β-Si3N4(0001) slab whose surface carries 6.0 F atoms and 6.0 NH species per nm², ligand transfer F* + SOCl2 → Cl* + SOFCl, which hands Cl to a top Si atom (originally bonded to 3 N and 1 F), 1.50 nm² surface cell
functional: r2SCAN+rVV10
remark: this method missed its lab check on barriers; a lower path may exist
activation energy from the adsorbed state: 2.77 eV
apparent activation barrier relative to the separated reactants: 2.29 eV
reverse activation barrier relative to the adsorbed products: 2.00 eV
overall barrier including desorption (largest rise from any state to a later one): 2.77 eV

Si on Ga's site with added H near the interface of amorphous SiO2 on β-Ga2O3(-201), β-Ga2O3, d = 2.5 Å from interface 1
functional: hybrid DFT (HSE06)
remark: one site in one model; its depth differs with its charge; not checked against measurements
binding energy (positive if bound) relative to interstitial H 5.2 Å into the β-Ga2O3 (Fermi level at the VBM of β-Ga2O3): 0.18 eV
binding energy (positive if bound) relative to interstitial H 5.2 Å into the β-Ga2O3 (Fermi level at mid-gap of β-Ga2O3): 0.18 eV
binding energy (positive if bound) relative to interstitial H 5.2 Å into the β-Ga2O3 (Fermi level at the CBM of β-Ga2O3): -0.12 eV

amorphous ternary oxide containing indium and gallium in a mole ratio of 1 to 1, O atom (bonded to 2 In and 2 Ga; 3.71 Å from the defect) at an O vacancy holding one H (charge +1; as H on metal; the missing O was bonded to 3 In and 1 Ga; nearest metals Ga at 1.9 Å, In at 2.3 Å, In at 2.6 Å, In at 2.7 Å and Ga at 3.6 Å)
functional: DFT (r2SCAN)
remark: not checked against measurements; a learned potential made the glass; without the cell's charged background, about 0.2 eV higher per unit of positive charge; with the core hole its sign may differ
initial-state O 1s binding energy relative to the average for oxygen in the defect-free film: 0.69 eV
initial-state chemical shift of the O 1s XPS binding energy from the same atom's defect-free value: 0.13 eV

amorphous ternary oxide containing gallium and zinc in a mole ratio of 1 to 1, O atom (bonded to 2 Ga and 2 Zn; 2.98 Å from the defect) at interstitial H (charge -1; as H on metal; nearest metals Zn at 1.6 Å, Zn at 1.7 Å, Ga at 3.2 Å, Ga at 3.2 Å and Ga at 3.5 Å)
functional: HSE06 on r2SCAN geometries
remark: such values missed their lab check; a learned potential made the glass; usually not the lowest form at this charge; includes a lasting rearrangement of the glass
¹⁷O quadrupolar coupling constant C_Q: -2.54 MHz

silanol-terminated SiO2 (α-cristobalite, (101) face) with 4.9 single ≡Si–OH sites per nm², W atom (in CH3F4W; bonded to 4 F and C, and to O of the surface) of the adsorbed product of the step O-WF5* + AlMe3 → O-WMeF4* + AlMe2F (earlier: WF6 binds at O-H and loses F as HF), coverage 0.61 × 10¹⁴ cm⁻²
functional: r2SCAN on r2SCAN+rVV10 geometries
remark: the product may have lower forms
Bader charge on W in the ground state: 3.12 e

O-covered W(110) (0.50 ML, threefold sites, 2×1), C atom (in C2H5Zn; bonded to 3 H and C) of the adsorbed product of the step ZnEt2 → ZnEt* + Et*, coverage 0.88 × 10¹⁴ cm⁻²
functional: r2SCAN on r2SCAN+rVV10 geometries
remark: the product may have lower forms
Bader charge on C in the ground state: 0.01 e
Bader charge of C with the core hole (hole charge included): -1.09 e
adsorbate Bader electron gain in the core-hole state (overstates charge transfer): 0.48

reaction Pt(CH3)3(Cp)* → Pt(cyclo[CCHCHCHCH])(CH3)3* + H* on Si-terminated PtSi(011) (axes b < a < c) precovered with 5.7 Cl per nm², surface cell area 1.58 nm²
functional: optB88-vdW//rev-vdW-DF2
remark: the same calculation in rev-vdW-DF2 missed its lab check on clean surfaces' barriers; the surface itself rearranges; the layer rearranges into a higher form than its reference, and a lower one may exist
Ea from the adsorbed reactant: 1.31 eV
transition-state energy relative to the gas-phase reactant: 0.70 eV

rutile tin(IV) oxide, Mn substituting for Sn (MnSn), total magnetization (μB): 4 for q = +1, 3 for q = 0
functional: hybrid DFT (HSE06)
mass-weighted lattice relaxation ΔQ between the +1 and 0 charge states: 2.72 amu^½ Å
largest atomic displacement between the +1 and 0 charge states: 0.15 angstrom

trisilylamine adsorbed on fluorinated rutile TiO2(110), with 5.2 terminal F and 5.2 bridging F per nm², coverage 0.87 per nm², reacted: split into Si3NH7F2 (with F2 from the surface, unbound) and H2 (unbound), 2 Si-H bonds opened and 1 H-H bond formed
functional: r2SCAN+rVV10
remark: not checked against measurements; electrons probably enter the slab's conduction band, so it's sensitive to the cell and method; depends on the slab's thickness; the surface is metastable, as it has a lower form; other products may be lower
adsorption energy of the reacted state relative to the gas-phase molecule (negative if exothermic): -2.95 eV

Dy2O3 (Ia-3), Ru on Dy's site, on the 8a site with 6 O neighbours at a mean 2.28 Å
functional: hybrid DFT (HSE06)
spectral width of the emission at T = 300 K (h⁺ capture, initial q = 0): 0.62 eV

MgZnO2 in space group Pmc2₁ doped to 2.6×10²¹ cm⁻³ with Ce on the Zn sublattice (12.5% of sites), ordered-alloy model without spin-orbit coupling, periodic arrangement of neutral dopant atoms, undoped bulk r2SCAN cell dimensions
functional: DFT (r2SCAN)
remark: not checked against measurements; one dopant per cell can't show mixed charge states; dopant states pin the Fermi level, so the carrier count is an estimate
number of delocalised electrons contributed per dopant: 0.75

amorphous ternary oxide containing indium and zinc in a mole ratio of 2 to 1, O atom (bonded to 4 In; 3.57 Å from the defect) at an O vacancy holding one H (charge +1; as H on metal; the missing O was bonded to 4 In; nearest metals In at 1.9 Å, In at 2.4 Å, In at 2.4 Å, In at 2.8 Å and Zn at 3.5 Å)
functional: HSE06 on r2SCAN geometries
remark: such values missed their lab check; a learned potential made the glass
¹⁷O quadrupolar coupling constant C_Q: -1.75 MHz

GaN (P63mc), ordered alloy with In on 1 of 4 Ga sites, wurtzite structure, neutral Ga3InN4 cell of symmetry P3m1, In fills whole (0001) planes
functional: DFT (r2SCAN)
remark: good to about 1 Å³
solute-induced change in volume ΔV per atom of indium, referenced to the pure matrix: 8.0 Å3

C54 TiSi2 with Mn substituted on Ti sites at the (113) twin boundary, one solute atom per 0.72 nm², substituted for Ti lying 2.0 Å from the boundary plane, a and c taken as the shortest and longest axes
functional: DFT (r2SCAN)
remark: not checked against measurements
energy of the segregated solute minus that of the solute on a substitutional site in bulk TiSi2: -0.16 eV

otherwise Cl-covered Ge(001)-2×1, reaction SnH4(g) → SnH3* + H* (dissociative adsorption) at the two atoms of one dimer (bare Ge and bare Ge), 2.56 nm² cell
functional: transition-state theory on r2SCAN+rVV10
remark: this method missed its lab check on barriers
base-10 logarithm of the rate constant (s⁻¹) at 300 °C, with the adsorbed state as the initial state: 10.6
base-10 logarithm of the rate constant (s⁻¹) at 400 °C, with the adsorbed state as the initial state: 10.9
base-10 logarithm of the rate constant (s⁻¹) at 500 °C, with the adsorbed state as the initial state: 11.0

pristine Pt(111), band of the Mo-O stretch of O bonded to Mo and Pt (one mode per cell) at the reacting site after the step MoO2Cl2 → MoO2Cl* + Cl*, cell area 1.1 nm²
functional: rev-vdW-DF2
remark: the product may have lower forms
mean bond distance of the stretching bonds: 1.776 angstrom

perovskite BaTiO3 with 1 Y for Ti and 1 F for O in 8 formula units, lowest arrangement found, stress-free, space group P1, pseudocubic axes a ≤ b ≤ c
functional: DFT-LDA
remark: not checked against measurements; the cell is polar, so this may be a frozen ferroelectric's response; includes local shifts around the defects
ionic polarization calculated from formal charges: 19.6 μC/cm²

wet chemical oxidation of the Si-Si bond of Si(SiH3)(OH)2-SiH3 (Si cluster model) with aqueous H2O2, 6 additional explicit water molecules, 1 M etchant, stepwise oxidation
functional: ωB97M-V/SMD//B3LYP-D4
remark: this method missed its lab check
Gibbs energy of activation at 25 °C taken as the largest increase from the reactants or any preceding minimum: 87.9 kJ mol⁻¹
log10(k_Eyring/s⁻¹) per bond at 25 °C with 1 mol/L etchant: -2.6
common logarithm of the per-bond second-order rate constant k2 in L mol⁻¹ s⁻¹ (Eyring theory, 25 °C, infinite dilution): -2.6

aqueous reaction of water with the SiO2 model cluster Si(OSiH3)(OH)2-OSiH3 that breaks the Si–O bond, model with 2 extra explicit waters, reacting associatively in pure water
functional: PBE0-D3(BJ)/SMD//B3LYP-D4
remark: this method missed its lab check; the change with temperature is unreliable
log10(k_Eyring/s⁻¹) per bond at 80 °C in pure water: -1.6
log10(k_Eyring/s⁻¹) per bond at 160 °C in pure water: -0.9

amorphous indium gallium zinc oxide with an atomic ratio of In:Ga:Zn = 2:1:3, O atom (bonded to 2 In and 1 Zn; to 3 In and 1 Zn without the defect; 3.27 Å from the defect) at interstitial H (charge -1; as a hydroxyl; nearest metals Zn at 2.4 Å, Zn at 2.5 Å, Ga at 2.5 Å, In at 2.8 Å and Ga at 3.0 Å)
functional: HSE06 on r2SCAN geometries
remark: such values missed their lab check; a learned potential made the glass; metals trap two of the electrons, and in HSE06 such forms are almost never as stable as charge +1; includes a lasting rearrangement of the glass
¹⁷O quadrupolar coupling constant C_Q: 4.28 MHz

amorphous indium gallium zinc oxide with an atomic ratio of In:Ga:Zn = 2:1:2, O atom (bonded to 2 Ga and 1 Zn; 2.86 Å from the defect) at an O vacancy with one H 3.2 Å away (charge -1; as H on metal; the missing O was bonded to 1 In, 1 Ga and 2 Zn; the metals nearest to the vacant site are Ga at 1.5 Å, In at 1.9 Å, Zn at 2.2 Å, In at 3.0 Å and In at 3.6 Å)
functional: HSE06 on r2SCAN geometries
remark: such values missed their lab check; a learned potential made the glass; metals trap two of the electrons, and in HSE06 such forms are almost never as stable as charge +1
¹⁷O quadrupolar coupling constant C_Q: 5.53 MHz

gas-phase reaction SiHCl(OH)2 + H2O → SiH(OH)3 + HCl
functional: r2SCAN-D4//ωB97X-D3(BJ)
remark: the same calculation in ωB97M-V missed its lab check on activation energies
singlet TS enthalpy relative to isolated reactants (T = 298 K): 51.3 kJ mol⁻¹

attack of H3PO4(aq) that breaks the Si–N bond of Si(OH)3-NH2 (a cluster representing silicon nitride), no explicit water beyond the model, etchant concentration 1 mol·L⁻¹, associative mechanism
functional: ωB97M-V/SMD//B3LYP-D4
remark: this method missed its lab check; ωB97M-V's Si-N barriers are far below those from measured etch rates
electronic part (gas phase) of the Gibbs activation barrier at 25 °C: 21.7 kJ mol⁻¹
continuum solvation component of the Gibbs free energy barrier at 25 °C: 21.8 kJ mol⁻¹
ZPE correction to the activation free energy at 25 °C: -14.8 kJ mol⁻¹
thermal enthalpy contribution to the Gibbs free energy of activation at 25 °C: 4.5 kJ mol⁻¹
−TΔ‡S (25 °C): -11.4 kJ mol⁻¹

the gas-phase ligand exchange MoI4 + SiCl4 → MoClI3 + SiCl3I
functional: ωB97X-D3(BJ)
length of the newly formed Mo–Cl bond in the first product: 2.22 angstrom
BO_Mayer(Mo–Cl) of the new bond in product 1: 1.13
Mo Hirshfeld charge (first product): 0.41 e
length of the new silicon–iodine bond in the second reaction product: 2.39 angstrom
MBO(Si–I) for the new bond in the second product: 1.24
Si Hirshfeld charge (product 2): 0.29 e

cubic Rh (elemental rhodium) (Fm-3m, #225), Ag randomly substituted for Rh, 2.9 defects per 100 lattice sites, static lattice, directionally averaged
functional: PBEsol + Kubo-Greenwood
ρ0: 6.6 μΩ-cm
residual electrical resistivity normalized by defect concentration: 2.3 μΩ cm per % of sites

amorphous ternary oxide containing gallium and zinc in a mole ratio of 2 to 1, Ga atom (bonded to 3 O and 1 H; to 4 O without the defect; 1.73 Å from the defect) at an O vacancy holding one H (charge -1; as H on metal; the missing O was bonded to 2 Ga and 1 Zn; nearest metals Ga at 1.8 Å, Ga at 1.9 Å, Ga at 3.1 Å, Ga at 3.1 Å and Zn at 3.3 Å)
functional: LAK on r2SCAN geometries
remark: such values missed their lab check; a learned potential made the glass; metals trap two of the electrons
⁷¹Ga QCC (C_Q): -23.0 MHz

amorphous indium gallium zinc oxide with an atomic ratio of In:Ga:Zn = 2:1:1, Ga atom (bonded to 4 O; to 5 O without the defect; 2.17 Å from the defect) at an O vacancy (charge 0; the missing O was bonded to 2 In, 1 Ga and 1 Zn; nearest metals Ga at 2.2 Å, Zn at 2.2 Å, In at 2.3 Å, In at 2.6 Å and In at 3.0 Å)
functional: DFT (r2SCAN)
remark: such values missed their lab check; a learned potential made the glass; includes a lasting rearrangement of the glass
⁷¹Ga QCC (C_Q): 14.5 MHz
electric field gradient asymmetry parameter: 0.69

SiO2/Si3N4 interface, Si atom (bonded to 4 N at 1.79 to 1.88 Å and 1 Si at 2.40 Å; bonded to the added Si; 6.2 Å into the amorphous Si3N4 from the other interface) at interstitial Si (charge 0; 6.6 Å into the amorphous Si3N4 from the interface) in a stack
functional: PBEsol ΔSCF on HSE06 geometries
remark: atoms' shifts narrowly missed their lab check; one small model of the interface; includes a wider rearrangement of the stack; a bond of the stack has broken; the frozen core made Si's shifts 12% too large in test molecules
Si 2p chemical shift from the average binding energy in the bulk-like region of the amorphous Si3N4 in the absence of the defect: -0.70 eV
Si 2p initial-state shift with respect to the average binding energy in the interior of the amorphous Si3N4 without the defect: -0.39 eV
Si 2p final-state shift, referenced to the mean peak position in the interior of the pristine amorphous Si3N4: -0.31 eV

gas-phase dissociative electron attachment e⁻ + Y(NH2)(OEt)2 → Y(OEt)2 + NH2⁻
functional: r2SCAN-D4//ωB97X-D3(BJ)
remark: not checked against measurements
thermodynamic threshold (T = 0 K): 3.28 eV

hexagonal lanthanum sesquioxide (P-3m1, #164), Hf substituting for La complexed with Zr substituting for La (HfLa–ZrLa), charge-state-specific ground-state geometry
functional: hybrid DFT (HSE06)
remark: the supercell may bias an open shell's anisotropy; not checked against measurements
strain derivative of the defect formation energy, dE_f/dε, for biaxial tension in the (001) plane, q = -1, EF at the VBM: 155 meV/%
strain derivative of the defect formation energy for uniaxial stress along [100] (tensile strain positive), charge state -1, EF at the VBM, minimum over defect orientations: -69 meV/%
max. dE_f/dε over orientations (uniaxial stress ∥ [100], tensile ε > 0, q = -1, EF = E_VBM): 74 meV/%

La_i in amorphous WO3, net charge +3, mean of the cells
functional: HSE06 on r2SCAN geometries
remark: not checked against measurements; a learned potential made the glass; may be too low, as a lower state was found; a lower path may be missing
migration energy barrier to a distance of 10 Å, referenced to the lowest site: 2.26 eV

hexagonal Ru (elemental ruthenium) (P63/mmc, #194), F–F complex, with each F sitting off-centre in its own Ru vacancy,, 96-site supercell, inequivalent F pair at 2.34 Å on lattice sites 2.65 Å apart, no neighbours of the host in common, 2 and 3 Ru neighbours
functional: PBEsol on rescaled r2SCAN geometries
remark: the same calculation in r2SCAN missed its lab check on indium's pairs in Cu and Ag; may include binding to the vacancy beside F
binding energy Eb (positive values indicate an attractive interaction): 1.393 eV